Task: estimate the PBEsol result for Cu3AuAg2Zn8 (Pm) (at 5 GPa) (remark: doubtful: the cells may differ in a second way, such as a distortion that only some of them made, so their differences needn't come from the stated change).
Answer: mean atomic volume 13.4 Å³/atom

Task: estimate the PBEsol+DMFT result for tetragonal Ca$_2$CoPtN (P4/mmm).
Answer: max. long-lived d moment (PM state) 1.485 Bohr magnetons and largest instantaneous d-shell magnetic moment 1.882 Bohr magnetons